First-principles data

formula	space group	system	method	result
BaCa(O2)2	P-1	-	r2SCAN	heat of formation -2.06 eV per atom
Zr7Ir2Te2	Imm2	-	r2SCAN	average volume per atom 22.2 Å3/atom
Mo3Si4	I4/mmm	-	r2SCAN	average volume per atom 13.7 Å3/atom
Pb9TiO11	P4	-	HSE06	calculated bandgap 2.41 eV
V2B	I4/mcm	-	a learned potential, on slabs that it relaxed and DFT didn't	mean surface energy γ of the equilibrium morphology (slabs relaxed by ML force field, not by DFT) 3.71 J m⁻²; surface area share of the dominant form in the equilibrium morphology (slabs relaxed by ML potential, not DFT) 43.2 %; Wulff shape flatness (MLIP-relaxed slabs, no DFT relaxation) 1.07; equilibrium morphology elongation (slabs optimised with an ML potential, not with DFT) 1; equilibrium morphology sphericity (slabs optimised by ML potential, not by DFT) 0.98
Zn2GaO2N(100) surface	Cmc21	-	r2SCAN	surface energy 0.95 J m⁻²
Ga2TeSe2	Cc	-	r2SCAN+rVV10	heat of formation -0.56 eV per atom
stannite-type Cu2MgSnSe4	-	-	r2SCAN+rVV10	average volume per atom 23.7 Å3/atom
Y2O2(O2)	C2/m	neutral Y vacancy defect (v_{Y})	r2SCAN	vacancy-induced Δμ_tot 3 μ_B
KCdZn2(BO3)2F	P-31c	-	r2SCAN	heat of formation -2.20 eV per atom
Sc3SbO	Pm-3m	-	r2SCAN+rVV10	total magnetic moment per atom 0.00 μB/atom
Ti4CN2	Cmcm	(130) surface	r2SCAN	workfunction 3.38 eV
PbHf24Si7O64	P-42m	-	r2SCAN	total magnetic moment per atom 0.00 μB/atom
Ag16Cd7Ge8IrTe8Se24	P1	-	r2SCAN+rVV10	calculated bandgap 0.07 eV
V4O9	Pnma	-	r2SCAN+U	heat of formation -2.37 eV per atom
stannite Cu2HgGeTe4	-	-	HISS	calculated bandgap energy Eg from HISS 0.60 eV; offset of the lowest direct gap above the band gap calculated with HISS 0.09 eV